DFT results

We ran r²SCAN on Si on O's site in rhombohedral LaAlO3 (R-3c) and found that its nearest-neighbor Si-O distance (charge state +6) is 1.61 Å, its silicon displacement from the lattice site in the +6 charge state is 2.21 Å, its nearest-neighbor Si-O distance (charge state +4) is 1.82 Å, its silicon displacement from the lattice site in the +4 charge state is 0.83 Å, its nearest-neighbor Si-O distance (charge state +3) is 1.69 Å and its silicon displacement from the lattice site in the +3 charge state is 0.70 Å.
We ran PBEsol on HSE06 geometries on the Zn–Y complex (Zn_Al–Y_Al) in α-alumina (charge +1, spin 1, about C1 symmetry, nucleus: O with 4 Al at 1.86 to 2.00 Å, 4.7 Å from the atom with the most spin) and found that its isotropic ¹⁷O hyperfine constant A_iso is -3.58 MHz, its uniaxial hyperfine constant b of the oxygen-17 nucleus (A∥ = a + 2b) is -7.82 MHz, its eQV_zz/h at the ¹⁷O nucleus is 1.09 MHz and its spin-up minus spin-down electron count in the atom's Voronoi cell is 0.095 electrons.
When the aqueous conversion of [VO(C3H3O4)(C3H4O4)(OH)]⁺ (distorted octahedral, singlet, ligand bound by 4 carboxyl O, protonated at carboxyl O ×3) to [VO(C3H3O4)(C3H4O4)(OH)(H2O)]⁺ (octahedral, singlet, ligand bound by 3 carboxyl O, protonated at carboxyl O ×3) (balanced by liquid water; ligand, in any protonation state: malonate) is calculated with ωB97M-V/SMD//B3LYP-D4 with no outer waters (remark: not checked against measurements), the standard Gibbs energy difference (products − reactants) at 25 °C is 17.5 kJ/mol.
When an O atom (bonded to 1 In and 2 Ga; 3.76 Å from the defect) at interstitial H (charge -1; as a hydroxyl; nearest metals Zn at 2.4 Å, In at 2.5 Å, In at 2.5 Å, Ga at 2.7 Å and Ga at 2.7 Å) in amorphous InGaZnO_x (In/Ga/Zn molar ratio 2/3/1) is calculated with r²SCAN (remark: such values missed their lab check; a learned potential made the glass; metals trap two of the electrons, and in HSE06 such forms are almost never as stable as charge +1), the ¹⁷O NMR quadrupolar coupling parameter C_Q is 3.87 MHz and the quadrupolar asymmetry parameter η_Q is 0.61.
When outward migration of atomic sulfur at the silicon-terminated (011) surface of IrSi (axis order b < a < c, 1.3 nm⁻² of S, most stable site (depth ≤ 2.15 Å) to most stable surface site) is calculated with BEEF-vdW + harmonic transition-state theory on rescaled rev-vdW-DF2 geometries and vibrations (remark: not checked against measurements; metastable, as a structure with a displaced host atom lies over 1 eV lower; a whole plane shifted sideways, so it may depend on the slab's size; a lower route may have been missed; the saddle leads to a state with a displaced host atom), the log₁₀(k/s⁻¹) at 200 °C is 9.1, the log₁₀(k/s⁻¹) at 300 °C is 9.8 and the log₁₀(k/s⁻¹) at 400 °C is 10.3.
When an antipolar o-HfO2 (010) film (Pbca, freestanding, 6 cation layers thick) (indexing cell 10.0 × 5.2 × 5.0 Å, biaxial strain: -1.5%, adsorbates: none) is calculated with r2SCAN+rVV10 (remark: not checked against measurements), the surface stress along the 4.97 Å cell edge (tensile positive) is 1.51 N/m, the diagonal component of the surface stress tensor perpendicular to the 4.97 Å lattice vector (tension taken as positive) is 1.44 N/m and the absolute off-diagonal component of the surface stress tensor, with one axis along the 4.97 Å cell edge is 0.03 N/m.
We ran PBEsol on r2SCAN+rVV10 geometries on a shorted FeCAP made of (001)-oriented Pca21 HfO2 and (111)-oriented, titanium-terminated TiN electrodes (8 cation planes thick, rock-salt TiN strained to fit the film, abrupt single-domain model, polarization counted from cubic fluorite, with 1/2 O added for each outermost cation at its top interface) (remark: not checked against measurements) and found that its ferroelectric modulation of the two-interface mean electron barrier (P↑ minus P↓) is -0.15 eV and its energy difference between the two polarisation directions (upward minus downward) is 0.00 J m⁻².
We ran HSE06 on a vacancy of Si next to interstitial H in 4H-SiC (P63mc) (on the quasi-cubic site of Si, net spin 1 μB at charge -2 and 0 μB at charge -3) (remark: the carrier changes its orbital on the way; such barriers missed their lab check, and real ones can be far lower) and found that its electron capture barrier E_b (classical, CCD, initial charge state q = -2) is 0.01 eV and its Marcus barrier height for electron trapping at the defect with charge -2 is 0.02 eV.